DFT results

With HISS, we obtain for the (110) CaScAu₄ surface in P4/mmm, #123 (film thickness 10.1 Å) a work function φ of 3.7 eV. Calculations on the (010) AuAsTe surface in Cm, #8 (film thickness 4.0 Å) with DFT (LDA) yield a work function φ of 4.1 eV. Calculations on the (100) Ba₈Au₂P surface in C2/m, #12 (film thickness 13.2 Å) with hybrid DFT (HSE06) yield a work function φ of 2.4 eV. With hybrid DFT (HSE06), we obtain for the (0001) ScAl₂Si₂ surface in P3̄m1, #164 (film thickness 12.3 Å) a work function φ of 4.1 eV.